DFT results

Within PBEsol, BaSrHf2O6 (space group P4/mmm) (under 3 GPa pressure) is found to have a calculated direct gap Eg,dir of 3.642 eV.

HfV3Si4 (space group Pm) was studied in PBEsol, where its ⟨d⟩ from the V site to its 7 NNs equals 2.541 angstrom.

HfSi5C6 (space group P3m1) was studied in LDA, where its volume per atom equals 10.9 Å3/atom.

CdHg2Se3 (space group Imm2) was studied in PBEsol, where its calculated band gap equals 0.00 eV.

Fe5Co2 (space group Fmmm) was studied in PET-OMat-S (machine-learned potential), where its volume per atom equals 11.4 Å3/atom.

orthorhombic ZnGeN2 (space group Pna21) was studied in revPBE (remark: doubtful: it includes the strain energy of another functional's geometry), where its structural energy difference relative to the P21/c form equals -60.45 meV atom⁻¹.

Within PBEsol, BaSrIrO4 (space group I4mm) (under biaxial strain of +0.8% in the (001) plane) is found to have a lattice parameter along the a axis of 3.976 angstrom, a c lattice constant of 12.84 angstrom, a mass density of 7.874 g/cm3, a mean nearest-neighbor separation of 2.154 angstrom, a shortest center-to-vertex distance in the O coordination polyhedron of 1.993 angstrom and a first-shell O bond distance (max.) of 2.066 angstrom.

MoCoSi (space group Amm2) was studied in PET-OMAD-S (machine-learned potential), where its volume per atom equals 12.0 Å3/atom.

Within PBE+rVV10L, Ca3Ag3PAs2 (space group P-6) (remark: doubtful: it includes the strain energy of another functional's geometry) is found to have a ΔHf of -0.78 eV atom⁻¹.

Within PET-OMat-S (machine-learned potential), CoPdSi2 (space group P21) is found to have a bulk modulus B0 of 182 GPa.

Within PBE, Pr2Co2Al (space group C2/c) is found to have a ΔHf of -0.23 eV atom⁻¹.

ReSSe (space group P-1) (under biaxial strain of -2% in the (001) plane) was studied in PET-OMat-S+D3(BJ) (machine-learned potential), where its volume per atom equals 18.8 Å3/atom.

PtCuAl4 (space group I422) was studied in RPBE, where its ΔHf equals -0.45 eV atom⁻¹.

Within PBEsol, Ru5Ni3 (space group Pmm2) (under biaxial strain of -3.6% in the (001) plane) is found to have a volume per atom of 11.9 Å3/atom.

Within PET-OMAD-S (machine-learned potential), CsCl-type LaZn (space group Pm-3m) ((111) biaxial strain, ε∥ = -3%, ε⊥ = 0) is found to have a strain energy Es of 18.37 meV atom⁻¹ and a mean biaxial stress (tension positive) of -4.247 GPa.

Within GFN1-xTB (tight binding), Ga3Al2P3As2 (space group R3m) (shear strain of +3% between the [0001] and [1-100] directions) is found to have a strain energy Es of 1.873 meV atom⁻¹ and a shear stress of 0.887 GPa.

Within PET-MAD-S 1.6 (machine-learned potential), GaAlNAs (space group Pmm2) (+3.6% shear strain between [001] and [100]) is found to have a strain energy Es of 5.148 meV atom⁻¹ and a shear stress of 2.837 GPa.

Within r2SCAN, SnSi5 (space group P3m1) is found to have a C33 of 181.7 GPa, a C44 of 51.14 GPa, a VRH Poisson's ratio of 0.220, a Vickers hardness HV from an empirical formula of 8.619 GPa, a longitudinal wave speed cL in a polycrystal of 7.032 km s⁻¹ and a transverse acoustic velocity vT in polycrystalline form of 4.214 km s⁻¹.

GeSi3O8 (space group P2/m) (under biaxial strain of +1% in the (001) plane) was studied in SevenNet-l3i5 (machine-learned potential), where its strain energy Es equals 2.606 meV atom⁻¹ and its mean biaxial stress (tension positive) equals 4.974 GPa.

NiCu5 (space group P-3m1) was studied in PBE, where its DOS within ~0.2 eV of EF equals 0.439 states/eV per atom.

TaTi3Si2Ge2 (space group Pmmm) (-4.5% biaxial strain in the (100) plane) was studied in PBEsol (remark: doubtful: the average over energy may be far from the value at the Fermi level itself, and can even change the other way), where its DOS within ~0.2 eV of EF equals 0.613 states/eV per atom.

Ge3Si3N8 (space group Pm) was studied in PBEsol, where its shortest center-to-vertex distance in the Ge coordination polyhedron equals 1.810 angstrom and its first-shell Ge bond distance (max.) equals 1.869 angstrom.

Within r2SCAN, Ca2TiMnBi4 (space group P-4m2) (remark: doubtful) is found to have a calculated band gap of 0.00 eV.

Within HSE06@PBE, Zn4S3Se (space group Pm) (+1.5% strain along the [001] axis, no transverse cell relaxation) is found to have a calculated direct gap Eg,dir of 2.816 eV.